formula  symmetry  functional  r²SCAN energy gap with spin-orbit interaction [eV]  measured
C3H12NNaO8P2  P-1  r2SCAN + spin-orbit coupling  5.61  -
Rb2Na2P2Se6  C2/m  r2SCAN + spin-orbit coupling  2.38  -
AgAl5Se8  P-42m  r2SCAN + spin-orbit coupling  1.82  -
MgB9N  R-3m  r2SCAN + spin-orbit coupling  1.89  -
BaS  Pm-3m  r2SCAN + spin-orbit coupling  1.90  BaS (phase not stated): band gap = 3.81 eV (2 K, indirect, X-Γ)
Ba2PoO  P4/nmm  r2SCAN + spin-orbit coupling  1.44  -
C12H13N3S  P-1  r2SCAN + spin-orbit coupling  2.90  -
Cs2ThSe3  C2/m  r2SCAN + spin-orbit coupling  2.79  -
TlInI2  Amm2  r2SCAN + spin-orbit coupling  1.37  -
C8H18BBr2NO2  P-1  r2SCAN + spin-orbit coupling  4.60  -
Nb3SeIBr3Cl3  P3m1  r2SCAN + spin-orbit coupling  0.96  -
BaCaTaN3  Cmcm  r2SCAN + spin-orbit coupling  2.34  -
C4H8N10O2  P-1  r2SCAN + spin-orbit coupling  2.17  -
KTP-type KSnO(PO4)  -  r2SCAN + spin-orbit coupling  4.08  -
FrRb2F3  Immm  r2SCAN + spin-orbit coupling  5.42  -
C12H14ClN3  P-1  r2SCAN + spin-orbit coupling  1.88  -